Relaxed structures from a DFT study of these cases:
- bulk polar (Pca21) Hf0.5Zr0.5O2; ordered alloy, stress-free
- bulk fcc Pd; stress-free
- a shorted capacitor of polar (Pca21) Hf0.5Zr0.5O2 (001) between Pd(110) electrodes; 8 cation planes thick, ordered alloy, fcc Pd strained to fit the film, abrupt single-domain model

They can include metastable forms, forms that only their symmetry keeps from distorting, and reference structures, such as a clean host or a free molecule. Many lattices were held, and may come from another functional. Learned potentials proposed many of the starting structures, and made any amorphous part.

A periodic stack of film and electrode (24 Hf, 96 O, 56 Pd and 24 Zr atoms), relaxed in r2SCAN+rVV10 with its third lattice vector free:
200
Lattice="5.2453 0 0 0.0046 15.1053 0 -1.5179 -4.2896 31.6874" pbc="T T T"
Zr 2.465 2.555 0.038
Hf 0.055 4.984 0.108
Hf 5.164 9.901 0.132
Zr 2.538 12.774 0.134
Hf 5.154 14.838 0.097
O 3.423 0.907 0.727
O 0.763 1.575 0.68
O 0.756 11.679 0.715
O 0.97 6.601 0.765
O 3.404 10.98 0.769
O 4.064 3.67 1.16
O 4.098 8.506 1.296
O 1.448 9.011 1.345
O 1.487 3.927 1.367
O 4.079 13.631 1.416
O 1.432 14.055 1.407
Hf 0.214 2.546 2.531
Hf 0.307 7.603 2.578
Zr 2.893 9.973 2.599
Hf 0.259 12.614 2.62
Zr 2.878 -0.101 2.66
Zr 2.814 4.853 2.685
O 4.633 5.842 3.067
O 1.974 1.627 3.224
O 4.646 0.863 3.28
O 2.019 6.597 3.268
O 4.677 10.895 3.274
O 2.028 11.679 3.261
O 3.926 3.496 3.802
O 1.268 3.919 3.849
O 3.975 8.531 3.83
O 1.335 8.964 3.856
O 3.962 13.588 3.888
O 1.314 14.01 3.886
Zr 2.501 2.522 5.147
Hf -0.098 4.884 5.118
Zr 2.537 7.602 5.135
Hf -0.086 9.905 5.133
Hf -0.094 -0.174 5.156
Zr 2.53 12.615 5.165
O 3.358 0.791 5.741
O 3.363 5.814 5.671
O 0.729 6.609 5.74
O 3.378 10.861 5.746
O 0.74 1.566 5.789
O 0.745 11.64 5.787
O 4.084 3.499 6.348
O 1.428 3.935 6.363
O 4.089 8.528 6.374
O 1.441 8.962 6.38
O 4.088 13.572 6.408
O 1.441 13.998 6.402
Zr 2.864 4.895 7.645
Zr 2.864 -0.15 7.684
Hf 0.237 2.558 7.652
Hf 0.25 7.594 7.652
Zr 2.873 9.929 7.668
Hf 0.252 12.62 7.675
O 4.659 5.845 8.244
O 2.039 6.647 8.22
O 4.649 0.825 8.292
O 2.022 1.609 8.256
O 4.664 10.883 8.28
O 2.04 11.682 8.263
O 1.312 -1.096 8.921
O 3.95 3.506 8.884
O 1.308 3.939 8.89
O 3.962 8.533 8.896
O 1.315 8.972 8.9
O 3.959 13.572 8.926
Hf -0.104 -0.165 10.185
Zr 2.524 2.548 10.175
Hf -0.103 4.883 10.161
Zr 2.526 7.588 10.183
Hf -0.096 9.916 10.177
Zr 2.522 12.609 10.209
O 3.346 5.809 10.725
O 0.714 6.642 10.732
O 3.347 10.842 10.736
O 3.357 0.79 10.777
O 0.728 1.585 10.789
O 0.713 11.68 10.767
O 1.418 -1.085 11.445
O 4.074 3.494 11.413
O 1.434 3.937 11.416
O 4.071 8.532 11.417
O 1.431 8.984 11.42
O 4.077 -1.537 11.455
Zr 2.873 -0.158 12.703
Hf 0.245 2.545 12.665
Zr 2.878 4.906 12.688
Hf 0.249 7.59 12.659
Zr 2.879 9.953 12.701
Hf 0.266 12.617 12.711
O 2.086 6.713 13.14
O 2.108 11.776 13.147
O 2.047 1.619 13.249
O -0.525 5.783 13.184
O -0.523 10.826 13.183
O -0.577 0.792 13.305
O 3.977 3.463 13.938
O 1.321 3.927 13.941
O 4 8.512 13.931
O 1.323 8.994 13.939
O 3.976 -1.552 13.992
O 1.35 -1.064 13.993
Zr 2.506 7.618 15.127
Hf -0.128 -0.189 15.211
Zr 2.52 2.503 15.169
Hf -0.118 4.839 15.156
Hf -0.132 9.933 15.184
Zr 2.52 12.61 15.208
O 3.251 5.721 15.439
O 3.199 10.714 15.411
O 0.603 11.831 15.432
O 0.66 6.682 15.512
O 3.295 0.712 15.744
O 0.661 1.612 15.688
O 4.005 8.442 16.444
O 3.987 3.422 16.477
O 1.383 3.913 16.471
O 1.383 9.012 16.462
O 4.003 -1.554 16.573
O 1.335 -1.029 16.588
Zr 2.845 5.054 17.434
Hf 0.259 7.458 17.47
O -0.44 10.599 17.461
Hf 0.25 12.448 17.474
Hf 0.229 2.449 17.572
Zr 2.919 9.942 17.584
O 2.188 11.81 17.633
O -0.425 5.585 17.67
O 2.201 6.927 17.749
Zr 2.865 -0.125 17.766
O 2.048 1.67 18.02
O -0.582 0.708 18.141
Pd -0.538 4.28 19.479
Pd 2.119 -2.364 19.608
Pd 2.089 8.319 19.563
Pd 2.045 4.257 19.695
Pd -0.553 8.411 19.755
Pd -0.536 -2.52 19.935
Pd -0.596 1.599 20.205
Pd 2.032 1.599 20.181
Pd 0.753 6.286 20.912
Pd 3.394 6.284 20.918
Pd 0.787 10.414 20.946
Pd 3.385 10.424 20.913
Pd 0.764 -0.606 21.267
Pd 3.386 -0.592 21.258
Pd 3.384 3.547 21.826
Pd 0.716 3.535 21.855
Pd 2.106 8.298 22.309
Pd 2.101 -2.746 22.426
Pd -0.515 8.222 22.428
Pd -0.52 -2.771 22.589
Pd 2.084 1.318 22.805
Pd -0.537 1.328 22.859
Pd 2.065 5.538 23.23
Pd -0.558 5.526 23.28
Pd 3.431 10.218 23.745
Pd 0.815 10.222 23.756
Pd 0.816 -0.828 24.038
Pd 3.43 -0.824 24.014
Pd 3.46 3.317 24.435
Pd 0.84 3.31 24.47
Pd 0.777 7.49 24.702
Pd 3.39 7.499 24.694
Pd -0.484 -2.971 25.294
Pd 2.142 -2.947 25.257
Pd -0.443 1.126 25.518
Pd 2.153 1.131 25.523
Pd 2.154 5.244 25.937
Pd -0.472 5.263 25.96
Pd -0.519 9.489 26.113
Pd 2.104 9.503 26.101
Pd 0.838 -0.99 26.782
Pd 3.46 -0.95 26.781
Pd 3.493 2.988 27.14
Pd 0.877 2.981 27.191
Pd 0.9 7.25 27.392
Pd 3.524 7.256 27.391
Pd 0.85 -3.592 27.66
Pd 3.455 -3.586 27.652
O 3.544 1.002 27.8
Pd -0.399 5.042 28.497
Pd 2.226 5.073 28.485
Pd 2.252 9.302 28.633
Pd 0.157 0.975 28.716
Pd -0.373 9.316 28.654
Pd -0.525 -1.868 29.173
Pd 2.115 -1.535 29.202
Pd 2.589 1.336 29.457
O -0.346 4.689 30.521
O 2.298 4.804 30.503
O -0.269 -0.331 30.555
O 2.384 9.38 30.638
O -0.243 9.657 30.628
O 2.048 1.78 31.425
Zr 1.053 3.616 31.533
